DFT results

| formula | symmetry | case | functional | remark | magnetic moment per atom [μB per atom] |
|---|---|---|---|---|---|
| Al2LaNdO2Se4 | Cm | - | PBEsol+SOC | - | 0.30 |
| CrHf2N3(0 0 1) surface | I4/mmm | 13.1 Å film | DFT-HSE06 | - | 0.53 |
| CoAg2Al2 | I4mm | (100) surface, 11.8 Å film | DFT-PBEsol | - | 0.05 |
| FeLiO6Sn2 | R3 | - | DFT-HSE06 | - | 0.50 |
| P2S6V | R3 | free-standing 2D crystal, 1 layer | TASK | - | 0.11 |
| B3C2Gd2 | Cmmm | - | PBEsol+SOC | - | 2.01 |
| Co3Cu3Ta2(0 1 0) surface | Cm | 3.6 Å film | DFT-PBEsol | - | 0.22 |
| AuCu3-type TbTl3 | - | - | DFT-PBEsol | not the ground state | 1.44 |
| LaFe2Si | R3m | (11-20) surface, 3.9 Å film | DFT-HSE06 | - | 1.26 |
| Ru2Co3 | - | (001) film, about 13 Å thick ({110} on the underlying cubic axes), with Ir for the outermost Ru | vdW-DF-C09 | - | 0.92 |
| CuInMgTi | - | slab cut parallel to the (110) plane, about 11 Å thick, with Al for the outermost In | DFT-r2SCAN | - | 0.27 |
| MgNd2Ni2 | P4/mbm | - | DFT-PBEsol | - | 1.37 |